When a complex of Hf-site Al and Hf-site Ta in HfO$_2$ (hafnium oxide) (#29) (charge +1, spin 1/2, about C1 symmetry, nucleus: Hf with 7 O at 2.04 to 2.26 Å, 3.68 Å from the atom with the most spin) is calculated with HSE06 (remark: the electron may be partly the host's own), the local spin population from Voronoi analysis is -0.001 electrons and the d-orbital spin population in the atom's PAW sphere is -0.001 electrons.
When Si-site Rh in 3C-silicon carbide (3C polytype, charge 0, spin 1/2, about C3v symmetry, nucleus: Rh with 4 C at 1.99 to 2.03 Å, part of the defect and with the most spin) is calculated with DD-PBE0 on HSE06 geometries, the local spin population from Voronoi analysis is 0.290 electrons.